DFT results

Crystal	Case	Functional	Remark	W 4f7/2 core-level binding energy (CLBE, Fermi-level reference, aligned to one measured peak) [eV]	W 4f7/2 binding energy shift relative to the substrate peak [eV]
W(110), with half a layer of O in threefold hollows (2×1)	surface W atom (bonded to 2 O and 10 W, and to O of the adsorbate; 1.1 Å below the adsorbate-free surface's top heavy atom) beside the adsorbed product of the step H2O → OH* + H* (H2O dissociates at a bond to H), coverage 0.88 per nm²	PBEsol ΔSCF on r2SCAN+rVV10 geometries	its lab check passed, but had no case like this; the product may have lower forms	31.90	0.51